First-principles data

According to HLE17, the neutral Ti self-interstitial (Tiᵢ) in Ba₂O₅Ti₂ (P4/mmm) (36 atoms per supercell) has an average DOS within approximately ±0.4 eV of the Fermi level of 0.473 states/eV per atom.

According to DFT (PBEsol), a neutral Si vacancy (V_Si) in CGe₅Si₂ (Cmm2) (32 atoms per supercell) has an average DOS within approximately ±0.4 eV of the Fermi level of 0.275 states/eV per atom.

At the DFT-LDA level, NTi₃Zr (Pm3̄m) shows an average DOS within approximately ±0.4 eV of the Fermi level of 0.979 states/eV per atom.

According to hybrid DFT (HSE06), an Au substitutional on Pt (Au_Pt) (11-fold site) in diplatinum silicide (P31m) (on 1 of 18 sublattice sites) has an average DOS within approximately ±0.4 eV of the Fermi level of 0.100 states/eV per atom.

According to DFT (r2SCAN), GaMg₆Zn (Fmmm) has an average DOS within approximately ±0.4 eV of the Fermi level of 0.360 states/eV per atom.

At the TM level, a Cd substitutional on Sn (Cd_Sn) in BiPd₉Sn₂ (P4/mmm) (25% Cd-doped) (remark: doubtful: the average over energy may be far from the value at the Fermi level itself, and can even change the other way) shows an average DOS within approximately ±0.4 eV of the Fermi level of 0.459 states/eV per atom.

According to DFT (PBEsol), a neutral Pt vacancy (V_Pt) (site 3 of 6) in GeIr₂Pt₆Si₇ (Pm) (32 atoms per supercell) has an average DOS within approximately ±0.4 eV of the Fermi level of 0.206 states/eV per atom.

At the DFT-LDA level, an Au substitutional on Cu (Au_Cu) (site 5 of 5) in Cu₅Pt (Cm) (on 1 of 30 sublattice sites) shows an average DOS within approximately ±0.4 eV of the Fermi level of 0.370 states/eV per atom.

At the LAK level, LaRhAl11 (P-1) shows an average DOS within approximately ±0.4 eV of the Fermi level of 0.365 states/eV per atom.

According to DFT (r2SCAN), a neutral V vacancy (site 2 of 2) in V4AuCuC2 (P-6m2) (32-atom cell) has an average DOS within approximately ±0.4 eV of the Fermi level of 0.704 states/eV per atom.

According to DFT (PBEsol), a neutral Pd vacancy (V_Pd) (site 1 of 2) in Au₁₂InPd₃ (P4/mmm) (32 atoms per supercell) has an average DOS within approximately ±0.4 eV of the Fermi level of 0.317 states/eV per atom.

At the r2SCAN+rVV10 level, neutral antisite Ru on the Co sublattice (Ru_Co) (next to 9 Co and 3 Ru) in Co₂NiRu (P3m1) (36 atoms per supercell) shows an average DOS within approximately ±0.4 eV of the Fermi level of 1.032 states/eV per atom, a spin polarisation of the electronic states near the Fermi level of -28.43 %, a net spin magnetic moment per cell of 37.25 μB and a largest local spin magnetic moment μ_spin of 1.994 μB.

According to hybrid DFT (HSE06), C₄Nb₄Ti (I4/m) has an average DOS within approximately ±0.4 eV of the Fermi level of 0.309 states/eV per atom.

At the DFT (r2SCAN) level, FrAgF5 (C2/m) (remark: doubtful: the k-points may have missed a band edge, or a crossing of bands) shows an average DOS within approximately ±0.4 eV of the Fermi level of 0.065 states/eV per atom.

According to TASK, a neutral Ti vacancy (V_Ti) in N₃NbTiW (P6̄) (36 atoms per supercell) (remark: doubtful: the average over energy may be far from the value at the Fermi level itself, and can even change the other way) has an average DOS within approximately ±0.4 eV of the Fermi level of 0.131 states/eV per atom.

At the WC level, Al₅CoTi (P4/mmm) shows an average DOS within approximately ±0.4 eV of the Fermi level of 0.429 states/eV per atom.